First-principles data

Formula  Case  Method  Remark  Result
reaction SiN(C(CH3)(NCH(CH3)2))(CH(CH3)2)* → iPr-amd* + Si* on Cu(111)  iPr-amd: N,N'-diisopropylacetamidinate  RPBE//rev-vdW-DF2  not checked against measurements  reaction energy with each species adsorbed separately 1.08 eV
the reaction Al(CH3)Cl2* → Al(CH3)Cl* + Cl* on Mo(321)  -  r²SCAN+rVV10//rev-vdW-DF2  this method puts whole depositions too far uphill  reaction energy with each species adsorbed separately -0.65 eV
α-cristobalite SiO$_2$(101) surface with a single-silanol density of 4.9 nm⁻²  reaction O-H* + SiMe3(NC4H8) → O-SiMe3* + pyrrolidine (first ligand exchange), 1.63 nm² surface cell  rev-vdW-DF2//r²SCAN+rVV10  not checked against measurements; the by-product is still bonded  reaction energy to the adsorbed product state, referenced to the separated reactants, before desorption -0.49 eV
the reaction RuCl2(CO)3* + Si* → RuCl(CO)3* + SiCl* on Ru(0001)  -  r²SCAN+rVV10//rev-vdW-DF2  this method puts whole depositions too far uphill  reaction energy with each species adsorbed separately -0.61 eV
reaction COOH* → CO* + OH* on Mo/Si-terminated tetragonal MoSi2(110)  -  rev-vdW-DF2  not checked against measurements  reaction energy with each species adsorbed separately -1.25 eV
(CH3)2NNH2(a) → N(CH3)2(a) + NH2(a) on the iridium (111) surface  -  optB88-vdW//rev-vdW-DF2  not checked against measurements  reaction energy with each species adsorbed separately -0.86 eV
amorphous Al$_2$O$_3$ film surface with an areal OH density of 7.2/nm²  reaction Mo(CO)6 → Mo(CO)5* + CO at a full inhibitor layer of hexafluoroacetylacetone (enol) (bound by Hhfac + OH* → C5HO2F6* + H2O; 2.7 per nm²), less one molecule per cell,, 1.11 nm² supercell  rev-vdW-DF2//r²SCAN+rVV10  not checked against measurements; one patch of a glass that a learned potential made; the slab has a lower form  E(adsorbed products) − E(separated reactants) 1.48 eV; ΔE$_{rxn}$ (separated reactants → separated products) 1.21 eV
Cu2O(100) with 5.6 bridging OH per nm² (a model of copper's native oxide)  reaction OH* + Hacac → acac* + H2O (Hacac = acetylacetone (enol)), 1.43 nm² cell  r²SCAN+rVV10  not checked against measurements  E(adsorbed products) − E(separated reactants) -0.52 eV; ΔE$_{rxn}$ (separated reactants → separated products) -0.26 eV; desorption energy E$_{des}$ of the gas-phase product 0.25 eV